Relaxed structures from a DFT study of AlH(CH3)2 adsorbed on Al-terminated θ-CuAl2(001) precovered with 2.2 dmap per nm²

They can include metastable forms and reference structures, such as a clean host or a free molecule. Learned potentials proposed many of the starting structures, and made any amorphous part.

A slab (Al81C22Cu30H55N4O4), relaxed in rev-vdW-DF2 with the first 60 atoms held:
196
Lattice="13.5152 0 0 0 13.5152 0 0 0 27.5" pbc="T T F"
Al 2.275 0.068 6
Al 5.474 0.428 6
Al 13.447 2.275 6
Al 3.131 2.635 6
Al 7.681 2.771 6
Al 10.88 3.131 6
Al 5.338 4.978 6
Al 8.537 5.338 6
Al 13.087 5.474 6
Al 2.771 5.834 6
Al 10.744 7.681 6
Al 0.428 8.041 6
Al 4.978 8.177 6
Al 8.177 8.537 6
Al 2.635 10.384 6
Al 5.834 10.744 6
Al 10.384 10.88 6
Al 0.068 11.24 6
Al 8.041 13.087 6
Al 11.24 13.447 6
Cu 0 0 7.218
Cu 9.461 1.352 7.218
Cu 5.406 2.703 7.218
Cu 1.352 4.055 7.218
Cu 10.812 5.406 7.218
Cu 6.758 6.758 7.218
Cu 2.703 8.109 7.218
Cu 12.164 9.461 7.218
Cu 8.109 10.812 7.218
Cu 4.055 12.164 7.218
Al 3.987 0.924 8.435
Al 7.186 1.284 8.435
Al 11.736 1.419 8.435
Al 1.419 1.779 8.435
Al 9.393 3.627 8.435
Al 12.591 3.987 8.435
Al 3.627 4.122 8.435
Al 6.826 4.482 8.435
Al 1.284 6.33 8.435
Al 4.482 6.69 8.435
Al 9.033 6.826 8.435
Al 12.232 7.186 8.435
Al 6.69 9.033 8.435
Al 9.889 9.393 8.435
Al 0.924 9.529 8.435
Al 4.122 9.889 8.435
Al 12.096 11.736 8.435
Al 1.779 12.096 8.435
Al 6.33 12.232 8.435
Al 9.529 12.591 8.435
Cu 0 0 9.653
Cu 9.461 1.352 9.653
Cu 5.406 2.703 9.653
Cu 1.352 4.055 9.653
Cu 10.812 5.406 9.653
Cu 6.758 6.758 9.653
Cu 2.703 8.109 9.653
Cu 12.164 9.461 9.653
Cu 8.109 10.812 9.653
Cu 4.055 12.164 9.653
Al 2.278 0.1 10.741
Al 8.499 5.302 10.726
Al 2.871 5.782 10.739
Al 0.413 8.003 10.744
Al 11.222 13.4 10.727
Al 5.536 0.426 10.775
Al 13.403 2.309 10.789
Al 3.132 2.62 10.754
Al 7.68 2.726 10.813
Al 10.877 3.146 10.846
Al 13.074 5.444 10.802
Al 10.691 7.705 10.767
Al 5.027 8.15 10.814
Al 8.117 8.55 10.847
Al 2.575 10.405 10.777
Al 5.848 10.689 10.756
Al 10.381 10.897 10.763
Al 8.054 13.105 10.823
Al 5.434 4.92 10.905
Al 0.049 11.259 10.857
Cu 13.505 0.001 12.121
Cu 9.459 1.389 12.141
Cu 1.289 4.057 12.132
Cu 2.782 8.128 12.095
Cu 12.214 9.515 12.098
Cu 4.103 12.136 12.133
Cu 5.497 2.641 12.183
Cu 10.886 5.375 12.16
Cu 6.768 6.708 12.247
Cu 8.086 10.815 12.18
Al 3.878 0.936 12.941
Al 11.768 1.518 12.896
Al 9.081 3.885 12.946
Al 1.285 6.407 12.914
Al 4.344 9.831 12.871
Al 6.393 12.444 12.906
Al 1.476 1.772 12.998
Al 3.574 4.018 13.044
Al 4.394 6.498 12.991
Al 9.129 6.865 12.968
Al 12.304 7.246 12.993
Al 9.983 9.39 13.018
Al 1.003 9.516 13.028
Al 1.824 12.112 13.016
Al 9.755 12.557 12.953
Al 12.188 11.725 13.278
Al 12.768 4.433 13.498
Al 7.259 8.866 13.534
Al 7.509 1.732 13.552
Al 6.447 4.48 13.642
O 5.523 9.349 14.247
O 6.716 0.128 14.321
O 12.176 2.731 14.275
H 12.668 11.646 14.958
H 5.135 1.214 15.094
H 9.982 0.867 15.334
O 6.072 4.308 15.392
Al 0.616 10.844 15.396
C 5.927 0.53 15.471
H 4.629 12.32 15.47
H 12.097 0.314 15.634
H 0.265 0.874 15.559
H 1.563 5.368 15.625
H 3.114 9.418 15.559
H 7.447 11.007 15.607
H 8.684 13.199 15.586
N 8.092 1.717 15.74
C 12.327 2.481 15.691
H 9.54 3.225 15.712
N 13.029 4.849 15.653
H 0.434 6.754 15.672
H 3.781 7.775 15.679
N 7.706 8.902 15.71
C 5.278 9.357 15.669
H 9.127 10.462 15.717
H 0.813 3.231 15.844
H 3.547 3.996 15.823
H 10.905 4.818 15.816
H 11.65 6.428 15.829
H 9.707 8.237 15.809
C 9.09 0.643 15.93
H 4.964 5.961 15.92
H 8.488 6.941 15.871
C 12.796 1.075 16.009
H 6.228 7.478 16.05
H 12.691 8.727 15.976
C 3.906 8.812 16.028
H 5.342 10.398 16.016
H 2.107 12.977 16.016
C 0.622 5.743 16.051
C 8.108 10.275 16.087
H 3.144 1.854 16.202
H 11.346 2.648 16.168
C 13.32 3.507 16.197
H 7.911 3.76 16.195
C 11.761 5.396 16.188
C 8.726 7.958 16.214
C 5.279 12.874 16.165
C 8.65 2.959 16.298
C 6.394 8.537 16.289
C 6.833 1.343 16.422
C 5.337 5.008 16.362
C 13.415 9.353 16.524
C 1.707 12.087 16.526
H 6.047 12.21 16.589
H 6.292 2.249 16.723
C 4.04 4.277 16.771
H 0.691 8.698 16.926
H 2.567 11.536 16.947
H 9.361 0.564 17.001
H 4.654 13.233 16.995
H 12.879 0.952 17.102
H 3.76 8.849 17.12
H 0.703 5.771 17.155
H 7.139 5.855 17.227
H 8.082 10.398 17.186
H 7.07 0.757 17.333
C 3.145 2.091 17.278
H 13.328 3.53 17.305
H 3.372 5.015 17.276
H 11.774 5.389 17.294
H 8.753 7.986 17.32
H 8.933 2.817 17.36
H 6.404 8.657 17.39
H 12.891 9.802 17.389
H 1.095 12.429 17.38
H 2.129 2.453 17.558
N 4.181 3.069 17.591
C 6.234 5.329 17.56
H 3.319 1.163 17.843
H 6.557 4.402 18.054
H 5.716 5.962 18.299
C 4.135 3.348 19.022
H 3.148 3.77 19.326
H 4.911 4.06 19.319
H 4.291 2.415 19.584

A slab (Al81C22Cu30H55N4O4), relaxed in rev-vdW-DF2 with the first 60 atoms held:
196
Lattice="13.5152 0 0 0 13.5152 0 0 0 27.5" pbc="T T F"
Al 2.275 0.068 6
Al 5.474 0.428 6
Al 13.447 2.275 6
Al 3.131 2.635 6
Al 7.681 2.771 6
Al 10.88 3.131 6
Al 5.338 4.978 6
Al 8.537 5.338 6
Al 13.087 5.474 6
Al 2.771 5.834 6
Al 10.744 7.681 6
Al 0.428 8.041 6
Al 4.978 8.177 6
Al 8.177 8.537 6
Al 2.635 10.384 6
Al 5.834 10.744 6
Al 10.384 10.88 6
Al 0.068 11.24 6
Al 8.041 13.087 6
Al 11.24 13.447 6
Cu 0 0 7.218
Cu 9.461 1.352 7.218
Cu 5.406 2.703 7.218
Cu 1.352 4.055 7.218
Cu 10.812 5.406 7.218
Cu 6.758 6.758 7.218
Cu 2.703 8.109 7.218
Cu 12.164 9.461 7.218
Cu 8.109 10.812 7.218
Cu 4.055 12.164 7.218
Al 3.987 0.924 8.435
Al 7.186 1.284 8.435
Al 11.736 1.419 8.435
Al 1.419 1.779 8.435
Al 9.393 3.627 8.435
Al 12.591 3.987 8.435
Al 3.627 4.122 8.435
Al 6.826 4.482 8.435
Al 1.284 6.33 8.435
Al 4.482 6.69 8.435
Al 9.033 6.826 8.435
Al 12.232 7.186 8.435
Al 6.69 9.033 8.435
Al 9.889 9.393 8.435
Al 0.924 9.529 8.435
Al 4.122 9.889 8.435
Al 12.096 11.736 8.435
Al 1.779 12.096 8.435
Al 6.33 12.232 8.435
Al 9.529 12.591 8.435
Cu 0 0 9.653
Cu 9.461 1.352 9.653
Cu 5.406 2.703 9.653
Cu 1.352 4.055 9.653
Cu 10.812 5.406 9.653
Cu 6.758 6.758 9.653
Cu 2.703 8.109 9.653
Cu 12.164 9.461 9.653
Cu 8.109 10.812 9.653
Cu 4.055 12.164 9.653
Al 8.515 5.256 10.701
Al 4.974 8.246 10.742
Al 0.154 11.211 10.683
Al 7.989 13.083 10.729
Al 2.276 0.099 10.807
Al 5.46 0.401 10.782
Al 13.437 2.288 10.785
Al 3.118 2.613 10.793
Al 10.903 3.107 10.775
Al 5.295 4.999 10.768
Al 13.122 5.476 10.783
Al 2.726 5.857 10.828
Al 10.64 7.685 10.765
Al 0.43 8.013 10.775
Al 8.131 8.544 10.839
Al 2.663 10.372 10.832
Al 5.827 10.792 10.835
Al 10.387 10.937 10.804
Al 7.695 2.732 10.866
Al 11.234 13.476 10.886
Cu 13.464 0.081 12.144
Cu 5.457 2.676 12.115
Cu 10.86 5.398 12.083
Cu 6.769 6.767 12.094
Cu 12.086 9.401 12.126
Cu 4.02 12.166 12.146
Cu 9.449 1.311 12.173
Cu 1.369 4.106 12.16
Cu 2.65 8.099 12.177
Cu 8.04 10.8 12.213
Al 12.408 7.106 12.827
Al 12.22 11.677 12.927
Al 7.076 0.933 12.954
Al 12.559 3.811 12.961
Al 3.733 4.155 12.974
Al 6.91 4.467 13.032
Al 4.523 6.683 13.001
Al 6.38 9.087 12.957
Al 9.778 9.228 12.961
Al 0.89 9.666 12.98
Al 1.707 12.132 13.049
Al 3.953 0.959 13.074
Al 1.468 1.801 13.077
Al 9.431 3.624 13.075
Al 8.981 6.504 13.075
Al 9.469 12.552 13.057
Al 11.658 1.407 13.332
Al 3.929 9.946 13.269
Al 1.79 6.146 13.528
Al 6.106 12.018 13.518
O 0.071 6.71 14.217
O 10.945 12.096 14.247
O 9.329 7.892 14.32
H 7.377 8.069 15.008
H 3.643 10.103 14.986
C 8.401 8.051 15.438
O 5.697 12.02 15.449
H 7.076 0.015 15.515
H 11.32 7.499 15.52
H 8.591 10.196 15.472
H 9.46 0.666 15.582
N 11.539 1.117 15.603
C 13.413 6.966 15.62
H 13.058 13.193 15.61
H 7.297 2.058 15.669
H 8.452 5.898 15.746
N 2.16 6.03 15.723
H 3.848 7.296 15.689
H 11.406 9.952 15.721
H 12.952 10.828 15.703
C 11.195 12.11 15.669
H 9.862 2.375 15.815
H 5.843 3.07 15.806
H 2.451 3.933 15.838
H 3.948 4.905 15.777
H 11.616 5.775 15.834
H 0.216 8.009 15.824
H 2.308 8.156 15.818
H 2.497 13.173 15.822
H 13.456 1.983 15.862
H 12.095 3.137 15.865
H 4.744 0.86 16.011
C 12.051 13.313 16.045
C 10.161 1.35 16.08
C 11.974 6.795 16.053
C 11.923 10.841 16.103
C 12.422 2.143 16.201
C 2.931 4.859 16.19
H 0.411 4.962 16.155
H 5.916 7.246 16.236
C 2.854 7.265 16.154
C 8.647 9.346 16.172
Al 4.193 11.174 16.182
H 10.212 12.161 16.167
C 6.421 13.017 16.245
C 0.809 5.978 16.319
C 6.658 2.584 16.393
C 8.541 6.833 16.356
H 1.715 11.721 16.485
C 2.627 12.344 16.539
H 6.158 5.513 16.586
H 9.628 9.339 16.671
C 5.447 0.536 16.816
H 9.552 6.844 16.789
H 7.263 3.371 16.867
H 7.875 9.471 16.943
H 8.079 11.775 16.881
C 6.237 6.538 17.013
H 11.884 6.986 17.135
H 12.159 13.318 17.15
H 10.097 1.219 17.178
H 11.974 10.784 17.202
H 12.38 2.081 17.306
H 2.982 4.856 17.295
H 2.959 7.279 17.254
C 7.288 12.392 17.322
N 6.149 1.671 17.408
H 0.857 6.172 17.408
N 7.586 6.858 17.455
H 5.581 9.371 17.527
H 4.84 0.064 17.606
H 2.657 12.784 17.552
C 4.701 10.01 17.704
H 4.386 2.801 17.873
H 5.54 6.625 17.86
H 7.748 13.206 17.903
H 3.858 9.344 17.96
H 6.703 11.765 18.009
H 8.097 4.931 18.265
C 5.301 2.382 18.353
C 8.006 6.004 18.554
H 4.905 10.601 18.614
H 5.862 3.217 18.798
H 8.983 6.338 18.933
H 4.985 1.705 19.159
H 7.276 6.073 19.373

A slab (Al81C22Cu30H55N4O4), relaxed in rev-vdW-DF2 with the first 60 atoms held:
196
Lattice="13.5152 0 0 0 13.5152 0 0 0 27.5" pbc="T T F"
Al 2.275 0.068 6
Al 5.474 0.428 6
Al 13.447 2.275 6
Al 3.131 2.635 6
Al 7.681 2.771 6
Al 10.88 3.131 6
Al 5.338 4.978 6
Al 8.537 5.338 6
Al 13.087 5.474 6
Al 2.771 5.834 6
Al 10.744 7.681 6
Al 0.428 8.041 6
Al 4.978 8.177 6
Al 8.177 8.537 6
Al 2.635 10.384 6
Al 5.834 10.744 6
Al 10.384 10.88 6
Al 0.068 11.24 6
Al 8.041 13.087 6
Al 11.24 13.447 6
Cu 0 0 7.218
Cu 9.461 1.352 7.218
Cu 5.406 2.703 7.218
Cu 1.352 4.055 7.218
Cu 10.812 5.406 7.218
Cu 6.758 6.758 7.218
Cu 2.703 8.109 7.218
Cu 12.164 9.461 7.218
Cu 8.109 10.812 7.218
Cu 4.055 12.164 7.218
Al 3.987 0.924 8.435
Al 7.186 1.284 8.435
Al 11.736 1.419 8.435
Al 1.419 1.779 8.435
Al 9.393 3.627 8.435
Al 12.591 3.987 8.435
Al 3.627 4.122 8.435
Al 6.826 4.482 8.435
Al 1.284 6.33 8.435
Al 4.482 6.69 8.435
Al 9.033 6.826 8.435
Al 12.232 7.186 8.435
Al 6.69 9.033 8.435
Al 9.889 9.393 8.435
Al 0.924 9.529 8.435
Al 4.122 9.889 8.435
Al 12.096 11.736 8.435
Al 1.779 12.096 8.435
Al 6.33 12.232 8.435
Al 9.529 12.591 8.435
Cu 0 0 9.653
Cu 9.461 1.352 9.653
Cu 5.406 2.703 9.653
Cu 1.352 4.055 9.653
Cu 10.812 5.406 9.653
Cu 6.758 6.758 9.653
Cu 2.703 8.109 9.653
Cu 12.164 9.461 9.653
Cu 8.109 10.812 9.653
Cu 4.055 12.164 9.653
Al 2.279 0.126 10.725
Al 8.512 5.259 10.748
Al 0.404 7.96 10.721
Al 5.506 0.43 10.796
Al 3.118 2.622 10.803
Al 7.656 2.736 10.84
Al 10.887 3.131 10.753
Al 5.355 4.957 10.813
Al 2.821 5.813 10.75
Al 10.695 7.709 10.758
Al 5.016 8.198 10.787
Al 8.122 8.561 10.847
Al 2.561 10.433 10.791
Al 5.86 10.734 10.799
Al 10.364 10.925 10.781
Al 8.057 13.082 10.802
Al 11.212 13.483 10.819
Al 13.443 2.295 10.88
Al 13.079 5.399 10.866
Al 0.036 11.298 10.887
Cu 9.376 1.385 12.133
Cu 5.403 2.682 12.131
Cu 1.361 4.06 12.076
Cu 2.746 8.148 12.104
Cu 12.174 9.528 12.127
Cu 4.055 12.154 12.129
Cu 13.448 0.071 12.188
Cu 10.926 5.327 12.156
Cu 6.773 6.741 12.154
Cu 8.085 10.791 12.241
Al 4.428 6.518 12.941
Al 9.147 6.785 12.917
Al 4.342 9.846 12.863
Al 6.388 12.46 12.939
Al 3.817 0.961 13.017
Al 11.668 1.768 12.981
Al 9.286 3.696 13.021
Al 1.296 6.364 12.998
Al 12.319 7.209 12.988
Al 0.949 9.549 12.958
Al 11.731 11.88 12.998
Al 3.592 4.074 13.092
Al 9.926 9.324 13.057
Al 1.807 12.297 13.066
Al 6.772 4.478 13.18
Al 1.362 1.857 13.322
Al 7.121 1.44 13.402
Al 9.267 12.824 13.397
Al 7.177 8.754 13.548
Al 12.936 4.064 13.688
O 5.457 9.324 14.286
O 1.401 10.864 14.28
O 0.65 2.847 14.757
H 6.339 4.598 14.896
H 12.955 9.546 15.249
O 6.834 1.731 15.322
H 3.489 7.603 15.379
H 2.961 9.298 15.367
H 0.026 11.905 15.442
H 7.914 6.197 15.549
H 11.326 6.324 15.511
H 7.361 12.299 15.504
H 10.553 4.726 15.649
C 0.809 11.135 15.585
H 5.14 13.088 15.596
H 10.731 1.178 15.662
H 9.107 1.897 15.659
H 5.748 6.998 15.689
H 9.302 7.314 15.718
N 7.42 8.249 15.721
C 5.095 9.047 15.657
N 9.192 13.286 15.704
N 12.659 4.724 15.809
H 0.129 6.588 15.815
C 3.658 8.592 15.836
H 9.811 11.276 15.931
H 13.059 0.708 15.967
H 3.731 2.886 16.005
H 1.207 5.191 16.044
C 11.355 5.365 16.049
H 2.475 12.458 15.976
H 11.12 12.458 15.953
C 9.719 1.094 16.082
Al 6.303 3.384 16.064
C 8.28 7.1 16.057
C 6.039 7.961 16.145
H 8.978 9.581 16.091
C 0.112 9.858 16.068
H 7.363 10.324 16.142
C 0.455 2.662 16.158
H 11.822 2.855 16.19
H 0.86 9.044 16.2
H 5.247 9.985 16.228
C 7.809 13.042 16.184
H 1.296 0.696 16.296
C 0.224 5.608 16.302
H 11.109 9.32 16.282
C 10.092 12.271 16.288
C 6.83 0.702 16.357
C 7.942 9.435 16.415
C 5.436 0.092 16.523
C 0.351 1.198 16.536
C 12.701 3.427 16.52
C 1.901 11.676 16.499
H 4.688 0.861 16.744
H 1.324 3.103 16.686
C 4.425 3.383 16.705
H 4.085 4.431 16.799
H 2.605 10.886 16.796
H 3.429 8.53 16.913
H 8.668 4.086 16.97
H 11.197 5.535 17.131
H 9.77 1.2 17.185
H 8.275 6.928 17.15
H 5.982 7.86 17.248
C 11.631 9.194 17.242
H 7.859 12.587 17.196
H 7.109 1.224 17.29
N 12.814 10.045 17.273
C 7.678 3.886 17.413
H 0.146 5.723 17.401
H 11.879 8.113 17.355
H 1.466 12.124 17.403
H 10.051 12.304 17.395
H 5.438 12.878 17.351
H 7.914 9.295 17.513
H 0.159 1.079 17.615
H 12.632 3.587 17.614
H 4.303 2.914 17.698
H 7.364 4.804 17.939
H 10.949 9.47 18.062
H 7.824 3.121 18.195
C 0.037 9.805 18.506
H 0.387 8.748 18.583
H 0.914 10.457 18.577
H 12.903 10.011 19.37

A slab (Al81C22Cu30H55N4O4), relaxed in rev-vdW-DF2 with the first 60 atoms held:
196
Lattice="13.5152 0 0 0 13.5152 0 0 0 27.5" pbc="T T F"
Al 2.275 0.068 6
Al 5.474 0.428 6
Al 13.447 2.275 6
Al 3.131 2.635 6
Al 7.681 2.771 6
Al 10.88 3.131 6
Al 5.338 4.978 6
Al 8.537 5.338 6
Al 13.087 5.474 6
Al 2.771 5.834 6
Al 10.744 7.681 6
Al 0.428 8.041 6
Al 4.978 8.177 6
Al 8.177 8.537 6
Al 2.635 10.384 6
Al 5.834 10.744 6
Al 10.384 10.88 6
Al 0.068 11.24 6
Al 8.041 13.087 6
Al 11.24 13.447 6
Cu 0 0 7.218
Cu 9.461 1.352 7.218
Cu 5.406 2.703 7.218
Cu 1.352 4.055 7.218
Cu 10.812 5.406 7.218
Cu 6.758 6.758 7.218
Cu 2.703 8.109 7.218
Cu 12.164 9.461 7.218
Cu 8.109 10.812 7.218
Cu 4.055 12.164 7.218
Al 3.987 0.924 8.435
Al 7.186 1.284 8.435
Al 11.736 1.419 8.435
Al 1.419 1.779 8.435
Al 9.393 3.627 8.435
Al 12.591 3.987 8.435
Al 3.627 4.122 8.435
Al 6.826 4.482 8.435
Al 1.284 6.33 8.435
Al 4.482 6.69 8.435
Al 9.033 6.826 8.435
Al 12.232 7.186 8.435
Al 6.69 9.033 8.435
Al 9.889 9.393 8.435
Al 0.924 9.529 8.435
Al 4.122 9.889 8.435
Al 12.096 11.736 8.435
Al 1.779 12.096 8.435
Al 6.33 12.232 8.435
Al 9.529 12.591 8.435
Cu 0 0 9.653
Cu 9.461 1.352 9.653
Cu 5.406 2.703 9.653
Cu 1.352 4.055 9.653
Cu 10.812 5.406 9.653
Cu 6.758 6.758 9.653
Cu 2.703 8.109 9.653
Cu 12.164 9.461 9.653
Cu 8.109 10.812 9.653
Cu 4.055 12.164 9.653
Al 2.284 0.116 10.747
Al 8.521 5.244 10.712
Al 5.8 10.691 10.737
Al 10.42 10.974 10.704
Al 5.52 0.437 10.79
Al 13.426 2.277 10.761
Al 3.12 2.623 10.764
Al 10.912 3.099 10.754
Al 5.303 4.983 10.771
Al 13.117 5.461 10.8
Al 2.729 5.843 10.822
Al 10.703 7.717 10.795
Al 0.452 8.014 10.783
Al 4.954 8.183 10.795
Al 8.204 8.548 10.825
Al 2.596 10.387 10.804
Al 8.063 13.107 10.825
Al 7.685 2.681 10.855
Al 0.045 11.248 10.869
Al 11.254 13.512 10.901
Cu 1.341 4.088 12.145
Cu 10.874 5.428 12.103
Cu 6.806 6.804 12.108
Cu 12.223 9.44 12.141
Cu 8.116 10.802 12.116
Cu 4.077 12.207 12.112
Cu 13.449 0.013 12.171
Cu 9.467 1.324 12.214
Cu 5.496 2.656 12.165
Cu 2.688 8.051 12.165
Al 12.462 7.114 12.844
Al 6.383 12.345 12.849
Al 12.502 3.681 12.948
Al 3.839 1.014 12.993
Al 9.468 3.668 13.022
Al 3.691 4.097 12.965
Al 6.961 4.522 12.971
Al 4.554 6.596 13.007
Al 9.077 6.807 12.969
Al 6.509 9.117 12.974
Al 9.988 9.536 13.038
Al 1.824 12.187 13.004
Al 9.715 12.474 13.017
Al 1.361 1.804 13.066
Al 1.021 9.61 13.072
Al 4.066 9.934 13.117
Al 12.198 11.657 13.305
Al 1.824 6.113 13.537
Al 11.626 1.23 13.597
Al 7.389 1.726 13.561
O 6.814 0 14.221
O 0.096 6.608 14.218
O 9.499 8.143 14.271
H 12.731 11.673 14.969
H 7.803 8.943 15.169
O 11.385 1.062 15.349
Al 0.755 11.012 15.431
H 7.922 6.435 15.469
H 11.22 6.893 15.479
C 8.746 8.442 15.481
H 5.857 11.284 15.52
H 2.254 13.299 15.521
H 0.533 1.761 15.585
H 6.229 3.902 15.623
C 13.357 6.665 15.638
C 6.41 13.385 15.602
H 5.354 0.198 15.683
N 7.379 2.134 15.726
H 5.264 2.409 15.7
H 11.752 5.201 15.656
N 2.208 5.999 15.71
H 3.726 7.463 15.697
H 8.599 3.858 15.783
H 4.117 5.105 15.768
H 2.084 8.124 15.772
H 9.759 10.327 15.807
H 2.751 3.957 15.853
H 9.483 2.297 15.951
H 0.606 4.704 16.049
C 11.945 6.237 15.98
H 13.512 7.706 15.96
H 7.563 11.591 15.97
C 6.166 2.905 16.085
C 2.731 7.317 16.139
C 6.528 11.951 16.087
C 2.023 12.41 16.13
C 8.575 2.853 16.228
C 3.118 4.938 16.19
C 8.406 7.134 16.198
C 0.866 5.75 16.278
H 6.085 8.438 16.317
C 9.551 9.389 16.345
H 2.984 11.904 16.339
H 8.365 0.39 16.351
C 7.339 0.793 16.365
H 12.995 2.933 16.422
C 12.237 0.91 16.457
C 13.396 1.908 16.462
H 5.732 6.699 16.513
H 9.344 6.662 16.528
H 12.673 13.404 16.453
H 10.514 8.936 16.631
H 10.893 12.175 16.741
H 12.744 9.379 16.862
C 6.18 7.59 17.012
C 0.15 9.959 17.027
H 11.788 6.314 17.069
H 1.617 12.769 17.094
H 6.099 3.01 17.185
H 2.798 7.364 17.242
H 6.245 11.889 17.151
H 8.519 2.941 17.33
H 3.167 4.955 17.295
H 8.988 9.617 17.261
H 7.026 0.889 17.422
H 0.503 1.795 17.365
H 0.877 5.881 17.378
N 7.57 7.357 17.372
H 0.909 9.295 17.469
C 11.463 1.101 17.769
H 11.159 2.162 17.843
H 13.429 10.722 17.792
C 10.536 12.381 17.76
N 10.268 0.285 17.921
H 7.285 5.3 17.918
H 5.593 7.816 17.915
H 9.605 11.82 17.922
C 7.672 6.262 18.325
H 11.294 12 18.485
H 12.18 0.909 18.607
H 8.722 6.114 18.617
C 9.631 0.554 19.197
H 7.092 6.504 19.228
H 9.394 1.626 19.281
H 8.694 13.497 19.278
H 10.275 0.28 20.066

A slab (Al81C22Cu30H55N4O4), relaxed in rev-vdW-DF2 with the first 60 atoms held:
196
Lattice="13.5152 0 0 0 13.5152 0 0 0 27.5" pbc="T T F"
Al 2.275 0.068 6
Al 5.474 0.428 6
Al 13.447 2.275 6
Al 3.131 2.635 6
Al 7.681 2.771 6
Al 10.88 3.131 6
Al 5.338 4.978 6
Al 8.537 5.338 6
Al 13.087 5.474 6
Al 2.771 5.834 6
Al 10.744 7.681 6
Al 0.428 8.041 6
Al 4.978 8.177 6
Al 8.177 8.537 6
Al 2.635 10.384 6
Al 5.834 10.744 6
Al 10.384 10.88 6
Al 0.068 11.24 6
Al 8.041 13.087 6
Al 11.24 13.447 6
Cu 0 0 7.218
Cu 9.461 1.352 7.218
Cu 5.406 2.703 7.218
Cu 1.352 4.055 7.218
Cu 10.812 5.406 7.218
Cu 6.758 6.758 7.218
Cu 2.703 8.109 7.218
Cu 12.164 9.461 7.218
Cu 8.109 10.812 7.218
Cu 4.055 12.164 7.218
Al 3.987 0.924 8.435
Al 7.186 1.284 8.435
Al 11.736 1.419 8.435
Al 1.419 1.779 8.435
Al 9.393 3.627 8.435
Al 12.591 3.987 8.435
Al 3.627 4.122 8.435
Al 6.826 4.482 8.435
Al 1.284 6.33 8.435
Al 4.482 6.69 8.435
Al 9.033 6.826 8.435
Al 12.232 7.186 8.435
Al 6.69 9.033 8.435
Al 9.889 9.393 8.435
Al 0.924 9.529 8.435
Al 4.122 9.889 8.435
Al 12.096 11.736 8.435
Al 1.779 12.096 8.435
Al 6.33 12.232 8.435
Al 9.529 12.591 8.435
Cu 0 0 9.653
Cu 9.461 1.352 9.653
Cu 5.406 2.703 9.653
Cu 1.352 4.055 9.653
Cu 10.812 5.406 9.653
Cu 6.758 6.758 9.653
Cu 2.703 8.109 9.653
Cu 12.164 9.461 9.653
Cu 8.109 10.812 9.653
Cu 4.055 12.164 9.653
Al 8.514 5.269 10.721
Al 5.791 10.702 10.745
Al 10.414 10.945 10.695
Al 5.514 0.43 10.786
Al 13.46 2.253 10.811
Al 3.095 2.578 10.753
Al 7.679 2.708 10.824
Al 10.931 3.099 10.773
Al 5.308 4.988 10.772
Al 13.125 5.487 10.79
Al 2.739 5.84 10.817
Al 10.701 7.729 10.789
Al 0.456 8.024 10.777
Al 4.953 8.185 10.797
Al 8.192 8.568 10.836
Al 2.607 10.404 10.754
Al 8.056 13.107 10.831
Al 11.258 13.443 10.792
Al 2.248 0.025 10.852
Al 0.06 11.25 10.853
Cu 1.354 4.093 12.149
Cu 10.875 5.45 12.119
Cu 6.802 6.83 12.122
Cu 12.234 9.472 12.129
Cu 8.104 10.828 12.125
Cu 9.45 1.338 12.164
Cu 5.501 2.655 12.156
Cu 2.683 8.03 12.152
Cu 4.035 12.214 12.151
Cu 0.011 13.434 12.178
Al 12.458 7.159 12.842
Al 1.064 9.704 12.949
Al 6.36 12.371 12.864
Al 3.838 1.034 12.962
Al 9.405 3.71 12.957
Al 12.556 3.818 13.002
Al 3.704 4.101 12.95
Al 6.902 4.546 13.006
Al 4.548 6.613 13.033
Al 9.087 6.886 12.954
Al 6.448 9.157 12.978
Al 10.016 9.602 13.032
Al 9.799 12.498 12.975
Al 11.738 1.343 13.113
Al 1.345 1.81 13.132
Al 3.959 9.952 13.138
Al 1.844 12.187 13.411
Al 7.412 1.745 13.513
Al 1.791 6.12 13.536
Al 12.286 11.626 13.478
O 6.819 0.043 14.237
O 0.081 6.691 14.243
O 9.531 8.23 14.277
H 7.983 9.254 15.19
O 12.646 11.387 15.2
H 7.727 6.808 15.293
H 11.182 6.963 15.444
H 0.433 0.378 15.535
C 8.835 8.613 15.5
H 6.173 11.263 15.584
H 3.918 12.643 15.641
H 2.946 0.626 15.738
N 7.606 2.124 15.714
H 6.315 3.78 15.736
H 8.676 3.944 15.743
H 11.705 5.274 15.655
N 2.146 5.96 15.738
C 13.316 6.724 15.657
H 7.924 11.579 15.743
N 1.84 12.337 15.695
C 6.707 13.361 15.657
H 5.478 2.223 15.808
H 9.692 2.478 15.788
H 2.594 3.895 15.839
H 4.01 4.978 15.767
H 3.734 7.344 15.769
H 2.125 8.084 15.821
H 10.201 10.261 15.796
H 11.498 0.276 15.9
H 1.127 10.362 15.938
H 2.908 10.537 15.923
H 5.693 0.158 15.967
H 8.745 0.394 16.031
C 11.891 6.313 15.974
H 13.483 7.762 16.008
H 0.483 4.734 16.051
C 8.286 7.32 16.104
H 5.843 8.354 16.051
C 6.924 11.917 16.058
C 3.033 13.107 16.101
C 6.357 2.772 16.173
C 8.761 2.931 16.16
C 3.007 4.851 16.196
C 2.725 7.243 16.193
C 0.625 13.04 16.211
C 7.736 0.764 16.283
C 0.79 5.766 16.295
C 1.966 10.983 16.277
C 12.883 12.166 16.333
H 6.127 5.933 16.418
H 9.115 6.671 16.425
C 9.792 9.41 16.367
H 10.633 8.792 16.708
C 11.695 13.061 16.705
H 10.795 12.443 16.837
C 6.325 8.491 17.037
H 11.7 6.404 17.055
H 6.787 9.481 17.079
H 13.041 11.47 17.186
H 6.836 11.818 17.153
H 3.139 13.103 17.204
H 0.856 13.447 17.216
H 6.333 2.834 17.278
H 8.789 2.977 17.265
H 3.063 4.844 17.302
H 2.773 7.275 17.299
N 7.351 7.445 17.276
H 9.28 9.805 17.255
H 7.63 0.79 17.385
H 0.799 5.882 17.395
C 6.654 6.135 17.367
H 1.981 11.041 17.382
H 7.393 5.344 17.549
H 11.883 0.095 17.642
H 5.568 8.429 17.832
H 5.94 6.15 18.199
H 9.787 7.257 18.764
H 8.427 10.442 18.988
Al 8.295 7.753 19.153
C 8.004 9.663 19.641
H 6.93 9.887 19.762
H 7.417 5.484 20.208
C 7.323 6.562 20.415
H 6.245 6.788 20.503
H 8.458 9.822 20.636
H 7.745 6.721 21.423
